First-principles data

RuCoAl [Cmcm], (001) surface, 4.2 Å film
functional: PBEsol
surface energy: 2.1 J/m²